First-principles data

We ran LDA on Sn substituting for As (site 1 of 2) in Al3As2Sb (P63mc) (1 in 16) (remark: doubtful: the k-mesh, or the interpolation on it, may be too coarse) and found that its total spin moment m<sub>s</sub> of the cell is 0.000 μ_B and its largest local spin magnetic moment μ<sub>spin</sub> is 0.000 μ_B. When bismuth on the tellurium site (site 3 of 3) in triclinic W<sub>2</sub>Nb<sub>2</sub>Se<sub>5</sub>Te<sub>3</sub> (P1) (1 out of 6) is calculated with r2SCAN+D3(BJ), the energy of substitution is 1.05 eV. When a sheet of Hf2PtSe4Te2 is calculated with mTASK (remark: doubtful), the electron affinity is 4.25 eV. When the (11-20) surface plane of hexagonal SnHgYb (P6<sub>3</sub>mc) (9.6 Å thick layer) is calculated with PBEsol (remark: doubtful: the cells may differ in a second way, such as a distortion that only some of them made, so their differences needn't come from the stated change), the electronic density of states near the Fermi level (within about 0.2 eV) is 2.311 states/eV per atom. When a neutral gold interstitial in cubic Au<sub>7</sub>Ca (Fm-3m) (simulation box of 32 atoms) is calculated with rVV10, the electronic density of states near the Fermi level (within about 0.4 eV) is 0.298 states/eV per atom. When a neutral titanium-on-phosphorus antisite in hexagonal Ti<sub>5</sub>P<sub>3</sub> (P6<sub>3</sub>/mcm) (in the phosphorus-rich limit, using a cell of 32 atoms) is calculated with HSE06 (remark: doubtful: it includes the strain energy of another functional's geometry), the E<sub>f</sub> is 5.72 eV. We ran PBEsol+DMFT on orthorhombic TiCrAgS<sub>4</sub> (I2<sub>1</sub>2<sub>1</sub>2<sub>1</sub>) and found that its largest local d moment surviving at long times in the paramagnet is 3.063 μ_B and its highest instantaneous on-site magnetic moment of the d electrons is 3.287 μ_B. When the (1 0 1) surface plane of tetragonal Mo<sub>2</sub>WTa<sub>3</sub> (P4/mmm) (9.1 Å thick layer) is calculated with HSE06, the calculated band gap is 0.00 eV.